* CaN6 (P21/m): hybrid DFT (HSE06) calculated energy gap 4.70 eV
* VCa<sub>5</sub>O<sub>6</sub> (C2/m), +1% uniaxial strain along [010]: hybrid DFT (HSE06) (remark: not the ground state) frequency of the lowest Γ-point optical mode (negative values denote imaginary frequencies) 183.8 cm-1
* SnAlAgS<sub>4</sub> (I-4), +1.6% biaxial strain in the (001) plane: hybrid DFT (HSE06) calculated energy gap 2.71 eV
* D03 Mn<sub>3</sub>Si: DFT-PBEsol (remark: doubtful) average DOS within approximately ±0.2 eV of the Fermi level 0.991 states/eV per atom, mean Fermi speed 1.813 10⁵ m/s, spin polarization around the Fermi energy 72.13 %, largest atomic spin magnetic moment 2.206 Bohr magnetons; vs measured: ordered moment 1.72 μB (DO3, for Mn, B site)
* NiMn<sub>2</sub>Cr (P4/mmm): PET-OMat-S (machine-learned potential) (remark: without LO-TO splitting) ω<sub>max</sub>(Γ) 256 cm-1
* CuFe<sub>2</sub>Ca<sub>3</sub>O<sub>6</sub> (C2/m): PBEsol+SOC magnetic moment per atom 0.53 μB per atom
* Cu<sub>2</sub>PtNi<sub>5</sub>Co<sub>4</sub> (I4/mmm): PET-OMat-S (machine-learned potential) isotropic shear modulus μ (Hill approximation) 88.67 GPa, Young's modulus (Voigt–Reuss–Hill average) 229.0 GPa, highest zone-center phonon frequency of the computed cell 270.7 cm-1, E<sub>mix</sub> (ref. Co<sub>2</sub>Pt<sub>3</sub>Cu and Co<sub>2</sub>Ni<sub>3</sub>Cu, both P4/mmm) -3.297 meV per atom, ν<sub>H</sub> 0.291, speed of sound (longitudinal, polycrystalline) 5.403 km s⁻¹
* Hf<sub>3</sub>MgN (Pm-3m): DFT (r2SCAN) average DOS within approximately ±0.2 eV of the Fermi level 0.520 states/eV per atom, isotropic shear modulus μ (Hill approximation) 69.99 GPa, Young's modulus (Voigt–Reuss–Hill average) 181.4 GPa, elastic stiffness c11 236.6 GPa, elastic stiffness c12 104.1 GPa, elastic stiffness c44 72.61 GPa
* AlCoTa (Imma): DFT-PBEsol B<sub>0</sub> 211 GPa
* NaK<sub>2</sub>RbI<sub>4</sub> (P2/m): TM electron band mass 0.33 mₑ
* K2MgCaI6 (Pm, #6): rVV10 (remark: without LO-TO splitting) ω<sub>max</sub>(Γ) 222 cm-1
* Al<sub>6</sub>CuIrTi (P4mm): DFT-PBEsol B<sub>0</sub> 106 GPa